Calculated properties

cubic La2O3 (space group Ia-3) | PBE | theoretical direct gap Eg,dir: 3.678 eV [experiment: La2O3 (C-form, Ia-3): optical gap = 5.6 eV (film, onset of strong absorption, UV absorption edge)]
Hf3S4Se2 (space group P-3m1, No. 164), P-3m1 order with 17% unlike pairs | B3LYP | theoretical direct gap Eg,dir: 2.092 eV
Sr2TiSnO6 (space group P4/mmm, No. 123) | HSE06 | theoretical direct gap Eg,dir: 4.631 eV
Zn4SeS3 (space group P-43m, No. 215) | PBEsol+D3(BJ) | theoretical direct gap Eg,dir: 1.896 eV